Calculated properties

Calculations on Li2Ge2O5 (Ccc2) with DFT (r2SCAN) yield a calculated band gap of 4.13 eV.
Calculations on MgGeS3 (C2/m, monoclinic) with hybrid DFT (HSE06) yield a calculated band gap of 2.72 eV.
Calculations on CeBiOSe2 (P4/nmm, tetragonal) with DFT (r2SCAN) yield a calculated band gap of 0.00 eV.
With hybrid DFT (HSE06), we obtain for KSb (P21/c) a calculated band gap of 1.23 eV. In experiments on it, the band gap is 0.9 eV.
With DFT (r2SCAN), we obtain for SrMgUO5 (C2/c, monoclinic) a calculated band gap of 2.36 eV.
Calculations on C14H16CdN2O6S (C2/c) with hybrid DFT (HSE06) yield a calculated band gap of 3.51 eV.
Calculations on Y6Bi2TeSe3 (C2/m, monoclinic) with hybrid DFT (HSE06) yield a calculated band gap of 0.00 eV.
Calculations on Cm2SBr4 (C2/c) with hybrid DFT (HSE06) yield a calculated band gap of 4.07 eV.